spinel CdFe2O4 in Fd-3m
functional: Boltzmann equation in r²SCAN+U
remark: without scattering by spins
ratio of κph along the most conductive direction to that along the least conductive (300 K, Boltzmann equation, r²SCAN+U): 1.00
minimum over directions of the lattice thermal conductivity κl at 300 K from Boltzmann transport using r2SCAN with a Hubbard U correction: 10.24 W/mK
average lattice thermal conductivity at 300 K (r2SCAN+U): 10.2 W/mK

VO in Pmmn
functional: r²SCAN+U
K0: 180 GPa

FeCo3Al2 in P4/mmm
functional: r²SCAN
cell volume per atom: 11.4 Å3/atom

Pt5Ge2 in C2/c
functional: r²SCAN
bulk resistivity at room temperature: 42.9 micro-ohm cm

Al4SiC4 in Pnma, temperature: 300, grain: 20
functional: Boltzmann equation in r²SCAN+rVV10
κl,avg (300 K, phonon BTE, r2SCAN): 19.50 W/mK
average phonon linewidth-to-frequency ratio at 300 K from the Boltzmann transport equation with r2SCAN: 1.53 %
fraction of the phonon thermal conductivity carried by interband tunneling at 300 K (r2SCAN BTE): 4.02 %
average lattice thermal conductivity at 300 K for a grain size of 20 nm (r2SCAN+rVV10): 6.63 W/mK

Lu2Zr2O7 in C2/m
functional: PBE0
εs: 10.4

CaZn5 in P6/mmm
functional: r²SCAN
r2SCAN resistivity of a square wire of width 8 nm at 300 K, including any spin-orbit correction: 16.9 micro-ohm cm
τ_Drude(300 K): 10.1 fs
Ziman resistivity ρe-ph at T = 77 K (r²SCAN plus SOC correction, if any): 2.23 micro-ohm cm
intraband plasma energy at the r2SCAN level: 6.30 eV
d ln ρe-ph/dT at T = 300 K (r2SCAN, SOC-corrected where applicable): 0.352 % per K
maximum-to-minimum directional resistivity ratio from r2SCAN with any spin-orbit coupling correction: 1.53

Ag2MgSiTe4 in I-42m
functional: r²SCAN+rVV10
theoretical smallest valence-to-conduction band separation at the same k-point: 0.97 eV

Sr2CuGaO3S in P4/nmm
functional: r²SCAN+rVV10
magnetic moment: 0.00 μ_B/atom

Zr5Sb3O in P63/mcm, (11-22) face
functional: GGA-PBEsol
WF: 3.78 eV

ScAsTe in Pnma
functional: r²SCAN
shear modulus μ: 47 GPa
tensile modulus: 117 GPa

TbNi2Ir3 in P6/mmm
functional: r²SCAN with the coupling to phonons
γ (r2SCAN): 16.49 mJ/(mol K²)